{"formula": "hydroxylated (101) face of α-cristobalite SiO2 with 4.9 OH nm⁻² present as single silanols", "case": "band of the bend of OH bonded to Si (one mode per cell) at the reacting site before the step Hf-O-H* + InMe3 → Hf-O-InMe2* + CH4 (earlier: HfCl4 binds at O-H and loses Cl as HCl, then H2O replaces the grafted group's Cl with OH, releasing HCl (three times)), 1.6 nm² surface cell", "xc": "DFT-PBEsol", "remark": "such values missed their lab check in r2SCAN+rVV10", "harmonic frequency ω [cm^-1]": 1106}